First-principles data

Within ωB97X-D3(BJ), gaseous SiH3(OPh)⁻ (doublet, anion of: (phenoxy)silane) (remark: the ion is at best metastable) is found to have a max. Hirshfeld spin on one terminal H atom at the central Si of 0.14 and a Hirshfeld spin population on the phenoxo ligand of 0.18.
Within ωB97X-D3(BJ), gaseous SiH3(CH2SiMe3)⁺ (doublet, cation of: (trimethylsilylmethyl)silane) is found to have a max. Hirshfeld spin on one terminal H atom at the central Si of 0.07 and a Hirshfeld spin population on the trimethylsilylmethyl ligand of 0.83.